DFT results

Q: What does PBEsol+DMFT give for a neutral Ti vacancy defect in TiMnO4 (titanium manganese oxide) (P2/c) (24-atom cell) (remark: not the ground state)?
A: The largest persistent d-electron local moment in the paramagnet is 2.512 μB and the maximum instantaneous local moment of a d shell is 2.849 μB.

Q: What does LDA give for Ag substituting for Mg in orthorhombic MgGeN2 (Pna21) (1 in 8)?
A: The net spin magnetization integrated over the cell is 0.941 μB and the maximum spin magnetic moment on a single atom is 0.239 μB.

Task: estimate the SOGGA11-X result for NaBC (P63/mmc).
Answer: computed widest band gap in the vicinity of the Fermi level 3.384 eV and computed electronic gap between occupied and empty levels 3.384 eV

Q: What does PBEsol give for the (100) surface of YRh2As2 (P4/nmm) (4.2 Å film)?
A: The vacuum work function is 4.37 eV.

Task: estimate the PBEsol result for a neutral Ge vacancy defect in AuGeAs2 (I-42d) (32-atom cell).
Answer: DOS within ~0.4 eV of E_F 0.478 states/eV per atom

Q: What does r2SCAN+rVV10 give for a neutral Ta vacancy defect (next to 3 Se and 3 Te) in TaWSe2Te2 (P3m1) (36-atom cell)?
A: The mean outward displacement of first-shell atoms from the defect site is 0.052 Å and the largest atomic shift in the host crystal is 0.203 Å.

Task: estimate the r2SCAN+SOC result for a neutral Ag-on-Ga antisite in SrAg2GaSn (Imm2) (25-atom cell).
Answer: DOS within ~0.4 eV of E_F 0.387 states/eV per atom

Task: estimate the r2SCAN result for ordered Hf0.5Zr0.5NbSi(100) (I4mm) (5.7 Å film).
Answer: E_surf 2.47 J m⁻²

Q: What does r2SCAN give for ordered Pt5In2.5Ga0.5 (P2/m)?
A: The ΔE_f is -0.52 eV atom⁻¹.

Task: estimate the r2SCAN+D4 result for a neutral Na vacancy defect in Na2AgCl3 (sodium silver chloride) (I4/mmm) (30-atom cell).
Answer: maximum spin magnetic moment on a single atom 0.130 μB

Task: estimate the PBEsol result for ordered TlCl0.6Br0.4 (C2/m).
Answer: computed VBM–CBM gap 1.93 eV

Q: What does r2SCAN+SOC give for a Zr-on-Mo substitution in Cr3Si-type Mo3Sn (1 in 24)?
A: The substitution energy E_sub is -0.77 eV.

Task: estimate the r2SCAN result for Sc6Sb5Te(010) (C2/m) (18.5 Å film).
Answer: avg. NN distance r_NN 2.891 Å, vertical distance between the film's topmost and bottommost nuclei 16.99 Å and shortest interatomic distance d_min 2.798 Å

Task: estimate the PBEsol result for a (010) slab of Ta10Nb3 intermetallic (P-1) (5.4 Å film).
Answer: E_surf 3.03 J m⁻²

Q: What does r2SCAN give for a neutral Ga-on-Rh antisite defect (site 3 of 3) in Y6Rh5Ga intermetallic (C2/m) (24-atom cell)?
A: The mean outward displacement of first-shell atoms from the defect site is 0.049 Å and the largest atomic shift in the host crystal is 0.052 Å.

Q: What does vdW-DF-C09 give for NiPtBi2 intermetallic (P-3m1) (remark: without LO-TO splitting)?
A: The ω_max(Γ) is 197 1/cm.

Task: estimate the r2SCAN result for Ba4Mg4As3PO2 (Amm2).
Answer: average volume per atom 23.3 Å^3/atom

Q: What does HSE06 give for the neutral H interstitial in CsRb2Ag3Bi2 intermetallic (R-3m) (32-atom cell)?
A: The computed widest band gap in the vicinity of the Fermi level is 0.809 eV and the computed electronic gap between occupied and empty levels is 0.000 eV.

Task: estimate the r2SCAN+D3(BJ) result for a neutral Ir vacancy defect in VIrO5 (vanadium iridium oxide) (C2/c) (28-atom cell, from the pure elements).
Answer: formation energy E_f 6.37 eV

Q: What does HSE06 give for a (11-20) slab of La2IrAg intermetallic (R-3m) (6.3 Å film) (remark: doubtful: it includes the strain energy of another functional's geometry)?
A: The E_surf is 0.92 J m⁻².

Task: estimate the r2SCAN result for PbF3 (lead fluoride) (Fm-3m).
Answer: computed minimum direct band gap 3.023 eV

Task: estimate the MS0 result for a neutral Ge vacancy defect (next to 4 Si) in ordered Ge1.5Si3.5C (Cm) (36-atom cell).
Answer: DOS within ~0.4 eV of E_F 0.065 states/eV per atom

Task: estimate the HISS result for a Ge-on-Al substitution (site 2 of 2) in Ti12NiAl3 intermetallic (P4/mmm) (1 in 6).
Answer: DOS within ~0.4 eV of E_F 0.778 states/eV per atom

Task: estimate the LDA result for a neutral Si vacancy defect (site 2 of 2) in SrLaRu2Si2 (strontium lanthanum ruthenium silicide) (P4mm) (24-atom cell, from the pure elements) (remark: doubtful: it includes the strain energy of another functional's geometry).
Answer: formation energy E_f 3.75 eV